We ran r2SCAN+rVV10 on initially bare bixbyite Y2O3(111), after replacing 0.5 O per nm² by 2 Br each (1.94 nm² cell) (remark: from a provisional projection) and found that its bond-averaged Br-Y ICOHP for added Br atoms with Y coordination number 3 is -2.11 eV and its mean Br-Y bond order (ICOBI) for added Br bonded to 3 Y is 0.33.